Computed values

At the r²SCAN level, the (110) surface of B2 TiRu (Pm-3m) (6.5 Å film) shows a specific surface energy of 2.82 J/m^2.

According to GGA-PBE, rhombohedral CdInAlO₄(112̄0) surface (No. 160) (film thickness 8.3 Å) (remark: doubtful: it includes the strain energy of another functional's geometry) has a specific surface energy of 0.87 J/m^2.

According to PET-OMAD-S (machine-learned potential), hexagonal PtPdSi(101̄0) surface (No. 189) (film thickness 5.6 Å) has a specific surface energy of 1.86 J/m^2.

At the GGA-PBEsol level, trigonal CdHgSe₂(112̄0) surface (No. 156) (film thickness 8.7 Å) shows a specific surface energy of 0.23 J/m^2.